ZnO:Ta (P6_3mc, N_Ta = 5.9×10²⁰ cm⁻³, substitutional on 1.39% of the Zn sublattice), periodic array of neutral dopants, at the undoped r2SCAN lattice, a competing form, site symmetry m; r2SCAN meta-GGA (remark: not checked against measurements); energy referenced to the most stable defect geometry with local symmetry 3m 0.19 eV; mean bond distance between the tantalum atom and its first neighbours 1.875 angstrom; shortest bond length around Ta 1.870 angstrom; longest bond distance from Ta to its first coordination shell 1.877 angstrom; distance of Ta from the ideal lattice position 0.11 angstrom